We ran r2SCAN shifted to the HSE06 gap on CaP₄O₁₁ [No. 14] and found that its RI (589 nm, ⊥ bc plane) is 1.50, its real part of the refractive index for E ∥ b at 589 nm is 1.52 and its RI at 589 nm (along c) is 1.53. Measurements on CaP4O11 (phase not stated) find a refractive index of 1.497 (at 589 nm, middle principal value).